Calculated properties

Q: What does DFT-r2SCAN give for TiCoRhZn in #216?
A: The bulk modulus is 182 GPa.

Task: estimate the DFT-r2SCAN result for Y5Ni3 in #193.
Answer: volume 23 Å³ per atom

Task: estimate the DFT-r2SCAN result for Sc4Pd2CuIn in #166.
Answer: mean Bader basin volume (Sc) 11.6 Å³, mean Bader basin volume (Pd) 27.3 Å³, mean Bader basin volume (Cu) 22.5 Å³ and mean Bader basin volume (In) 26.5 Å³

Task: estimate the DFT-r2SCAN result for Pt9InAl2 in #123.
Answer: field gradient Vzz (In) 2.92 ×10²¹ V/m², field gradient's asymmetry (In) 0.00, quadrupole coupling size (In) 54.6 MHz, highest NQR line (In) 9.09 MHz, field gradient Vzz (Al) -0.21 ×10²¹ V/m² and field gradient's asymmetry (Al) 0.00

Q: What does r²SCAN+rVV10 give for manganese phosphorus trisulfide in #162?
A: The gap slope with pressure is -90.9 meV/GPa, the calculated gap slope with log volume is 2.20 eV, the calculated least direct gap slope with log volume is 2.09 eV, the log moment slope with log volume is 0.08 and the hydrostatic bulk modulus is 24.2 GPa.

Q: What does DFT-r2SCAN give for V2WMo5 in #139?
A: The plasma frequency is 6.70 eV, the rms Fermi velocity is 7.72 ×10⁵ m/s, the resistivity times mean free path is 9.19 ×10⁻¹⁶ Ω m², the lowest plasma frequency is 6.69 eV, the highest plasma frequency is 6.72 eV and the resistivity times mean free path along best axis is 9.16 ×10⁻¹⁶ Ω m².

Q: What does DFT-r2SCAN give for Li2YMnSe4 in #10?
A: The plasma frequency is 1.84 eV, the rms Fermi velocity is 3.52 ×10⁵ m/s, the resistivity times mean free path is 53.7 ×10⁻¹⁶ Ω m², the lowest plasma frequency is 1.50 eV, the highest plasma frequency is 2.05 eV and the resistivity times mean free path along best axis is 42.2 ×10⁻¹⁶ Ω m².

Q: What does DFT-r2SCAN give for TiRh2Cd in #123?
A: The unscreened plasma energy of free electrons is 2.33 eV, the least unscreened plasma energy over polarisations is 1.42 eV, the lowest plasmon is 12.21 eV, the sunlight absorbed by an opaque piece is 44 %, the daylight through a 10 nm film is 23 % and the width of hyperbolic range is 0.00 eV.

Q: What does DFT-r2SCAN give for Ba2InO3F in P4/nmm?
A: The electron mass (in the ab plane) is 0.32 m_e and the electron mass (along c) is 0.76 m_e.

Q: What does DFT-r2SCAN give for Ta3V3Rh2 in #155?
A: The nearest neighbours (Ta–V) is 2.48 Å and the nearest neighbours (V–Rh) is 2.75 Å.

Q: What does DFT-r2SCAN give for Tm4O4(BO3)Cl in P21/c?
A: The hole mass (along b) is 4.9 m_e, the hole mass (at 8° from the normal to the ab plane) is 6.4 m_e and the hole mass (at 8° from a) is 17 m_e.

Task: estimate the GW (G0W0@r²SCAN) result for Ag2MgSnS4 in #111.
Answer: calculated band gap 1.8 eV

Task: estimate the DFT-r2SCAN result for AgSn2 in I4/mmm.
Answer: permittivity at 633 nm (ε1) -36 and permittivity at 633 nm (ε2) 29

Q: What does DFT-r2SCAN give for Sc3Cu2Ga7 in #166?
A: The calculated band gap is 0.0 eV.

Task: estimate the r²SCAN+rVV10 result for C8H7BrO2Ru in #2.
Answer: mean Bader charge (Ru) 0.89 e, mean Bader charge (H) 0.09 e, mean Bader charge (C) 0.18 e, mean Bader charge (O) -1.20 e and mean Bader charge (Br) -0.53 e

Task: estimate the r²SCAN+rVV10 shifted to the HSE06 gap result for CdBeTe2 in #122.
Answer: refractive index at 589 nm (across c) 2.95 and refractive index at 589 nm (along c) 2.85